crystal & space group & case & functional & remark & largest atomic spin magnetic moment [μB] \\
\hline
(11-20)-oriented TaCrB4 surface & #191 & 9.2 Å film & HSE06 & doubtful: the result may owe much to the strain of another method's geometry & 2.384 \\
Ba3P2O8 & #166 & Sc on the Ba site (6-fold site), 16.7% Sc & r2SCAN+D3(BJ)-ATM & doubtful: the cells may differ in a second way, such as a distortion that only some of them made, so their differences needn't come from the stated change & 0.664 \\
MnNi2S6 & #12 & 2D form, 2 layers & rVV10 & - & 2.777 \\
Cs2AgVS4 & #70 & Ti on the vanadium site, 1 in 4 & r2SCAN & - & 0.084 \\
MgNi3F8 & R-3m & sheet, 2 layers & rev-vdW-DF2 & - & 1.664 \\
(1 0 0)-oriented HfMoO4 surface & #65 & 6.7 Å film & HSE06 & - & 1.157 \\
(0 1 0)-oriented MnBiS2Cl surface & #62 & 5.7 Å film & r2SCAN & not the ground state & 4.429 \\
(0 0 1)-oriented CuTa2O6 surface & #2 & 5.9 Å film & r2SCAN & not the ground state & 0.709 \\